DFT results

Compound, Symmetry, Case, Functional, Remark, Result
H replacing O in the TaN(001) / a-SiO2 / TaN(001) stack with 4.0 O atoms per nm² in excess, -, "distance to the outermost electrode plane 2.6 Å, interface 1, neighbours: 1 Si, 1 Ta, sheet density 8.0×10¹³ cm⁻²", HSE06, one site in one model; only its sign was checked against measurements, electron Schottky barrier shift (positive if the effective work function rises) -0.23 eV
the reaction Ti(N(CH3)2)2NCl* → Ti(N(CH3)2)2N* + Cl* on N/Ti-terminated TiN(100), -, -, harmonic transition-state theory on r2SCAN+rVV10//rev-vdW-DF2, the same calculation in rev-vdW-DF2 missed its lab check on barriers, "log10 of the forward rate coefficient in s⁻¹ at 200 °C 3.1; log10 of the forward rate coefficient in s⁻¹ at 300 °C 4.9; log10 of the forward rate coefficient in s⁻¹ at 400 °C 6.2; log10 kb (s⁻¹ per site, unit coverages) at 300 °C 9.1"
bare TiN(100) substrate compared with an amorphous Si3N4 substrate exposing 4.3 NH2 and 4.3 NH sites per nm², -, "initial uptake of tricarbonyl(1,3-cyclohexadiene)ruthenium after the inhibitor butanethiol (100 Pa; a layer with a one-molecule gap in each cell wherever it stays), p_precursor = 10 Pa", transition-state theory on optB88-vdW//r2SCAN+rVV10 (no better than guessing on published processes), "r2SCAN+rVV10 missed its lab check on sticking probabilities; first steps on ideal surfaces, not a film's selectivity; one patch of a glass that a learned potential made; the slab has a lower form; this approach missed its lab check on selectivity; uptake on TiN(100) is rough", log₁₀ of the uptake-rate ratio of TiN(100) to Si3N4 at 150 °C -16.5; log₁₀ of the uptake-rate ratio of TiN(100) to Si3N4 at 250 °C -13.8; log₁₀ of the uptake-rate ratio of TiN(100) to Si3N4 at 350 °C -11.9
SiN(C(CH3)(NCH3))(CH3) adsorbed on Si-terminated IrSi(011) (axes b < a < c), -, -, rev-vdW-DF2, -, shortest N–Si bond length between adsorbate and surface 1.85 angstrom; shortest Si–Ir bond length between adsorbate and surface 2.43 angstrom; d_min(Si_ads-Si_surf) 2.44 angstrom; longest C-N bond length in the adsorbate 1.47 angstrom; C–C bond distance in the adsorbate 1.50 angstrom; r(N–Si) within the adsorbate 1.81 angstrom
"gallium zinc oxide (amorphous, 1 Ga per 1 Zn)", -, "Ga atom (bonded to 4 O at 1.77 to 1.90 Å), melt-quench model no. 2, without defects", r2SCAN, such values missed their lab check; a learned potential made the glass, C_Q (e²qQ/h) of ⁷¹Ga -16.7 MHz; asymmetry parameter η of the electric field gradient tensor 0.32
2H-WSe2, P63/mmc, Sn on W's site, r2SCAN+rVV10 with HSE06 band edges, such peaks were too low in GaN, luminescence peak if a centre of charge 0 captures an electron radiatively 0.87 eV
"benzotriazole adsorbed on hydroxylated α-Al2O3(0001), with 15.3 bridging OH per nm²", -, 0.73 intact molecules per nm², r2SCAN+rVV10, -, "minimum H-bond length, adsorbate N-H···O (H···acceptor distance) 1.89 angstrom; largest-magnitude change in N-H bond length on adsorption (signed) 0.026 angstrom"
rutile TiO2 supercell (12 formula units) containing 1 oxygen vacancy and 2 Dy substituting for Ti, -, "lowest in energy of the arrangements tried, cell shape and volume relaxed, space group P1", PBEsol, not checked against measurements; the rutile cell is partly reconstructed; the rutile cell can't hold a distortion that may lower it, lowest optical phonon frequency ω(Γ) for the 35-atom cell with no LO-TO correction 40 1/cm; highest zone-centre optical phonon frequency in the 35-atom cell without LO-TO splitting 830 1/cm
interstitial hydrogen in amorphous indium gallium oxide (In:Ga = 2:1), -, "180-atom cell, configuration 2", DD-PBE0, a learned potential made the glass; not checked against measurements, charge transition level ε(+1/-1) below the CBM using the lowest-energy site of each charge state (-1 state restricted to the hydride) -0.77 eV; EC − ε(+1/-1) with each charge state at its lowest-energy site -0.54 eV
"ClF3-adsorbed hydroxylated m-ZrO2 (-111) surface, 4.5 bridging OH groups/nm²", -, "coverage 0.75 per nm², reacted: split into FCl (on O) and 2 × F (on Zr), 2 Cl-F bonds opened", r2SCAN+rVV10, not checked against measurements; other products may be lower, reactive adsorption energy E_ads vs. gas-phase adsorbate (more negative = stronger binding) -3.01 eV
bare Mo(110), -, "reaction Mo(CO)6 → Mo(CO)5* + CO* at a full inhibitor layer of acetylacetone (enol) (bound by Hacac → C5H7O2* + ½ H2; 3.3 per nm²), 1.54 nm² cell, gas at 10 Pa", transition-state theory on rev-vdW-DF2//r2SCAN+rVV10, "not checked against measurements; a by-product's leaving isn't counted; from a constrained structure, not a true saddle; the product can fall back, so it assumes a further step that takes 1 s; with estimated vibrations", "log10 of the net turnover frequency in s⁻¹ at 150 °C, neglecting competing reactions -23.0; log10 of the net turnover frequency in s⁻¹ at 250 °C, neglecting competing reactions -21.5; log10 of the net turnover frequency in s⁻¹ at 350 °C, neglecting competing reactions -20.5"
gas-phase protolysis Ir(acac)(cod) + N2H4 → Ir(NH2NH)(cod) + Hacac, -, "Hacac: acetylacetone (enol), acac: acetylacetonate, cod: 1,5-cyclooctadiene", transition-state theory with Eckart tunneling on PW6B95-D3(BJ)//ωB97X-D3(BJ), the same calculation in ωB97M-V missed its lab check on rates, base-10 logarithm of the limiting high-pressure rate constant k∞ in cm³ molecule⁻¹ s⁻¹ at 100 °C -26.2; base-10 logarithm of the limiting high-pressure rate constant k∞ in cm³ molecule⁻¹ s⁻¹ at 200 °C -23.7; base-10 logarithm of the limiting high-pressure rate constant k∞ in cm³ molecule⁻¹ s⁻¹ at 300 °C -22.1; base-10 logarithm of the limiting high-pressure rate constant k∞ in cm³ molecule⁻¹ s⁻¹ at 400 °C -20.9